Computed values

formula & space group & case & method & remark & result \\
\hline
cubic MgO₂ & - & Pt_Mg center, dopant: Pt, 12.5% & r²SCAN & doubtful: the cells may differ in a second way, such as a distortion that only some of them made, so their differences needn't come from the stated change & mean dopant–neighbour distance over the 6 closest atoms 2.020 angstrom; change in cell volume per atom 3.229 % \\
Ti₄AlN₃ MAX phase & - & Pb_Ti center (6-fold site), dopant: Pb, 12.5% & r²SCAN & - & mean dopant–neighbour distance over the 6 closest atoms 2.908 angstrom; change in cell volume per atom 13.02 % \\
InSbF6 & C2/m & Ti substituting for In, 1 in 4 & r²SCAN & - & mean dopant–neighbour distance over the 6 closest atoms 1.976 angstrom \\
beta-WO₃ & No. 60 & Fe_W center, 1 in every 8 substituted & r²SCAN & - & mean dopant–neighbour distance over the 6 closest atoms 1.857 angstrom; change in cell volume per atom -4.476 % \\
pyrite-type PbO₂ & - & Hf_Pb center, 1 in every 8 substituted & r²SCAN & doubtful & mean dopant–neighbour distance over the 6 closest atoms 2.116 angstrom \\
InAlTe3 & R3m & Ge substituting for Al, 1 in 7 & r2SCAN+rVV10 & doubtful: the cells may differ in a second way, such as a distortion that only some of them made, so their differences needn't come from the stated change & mean dopant–neighbour distance over the 6 closest atoms 3.008 angstrom \\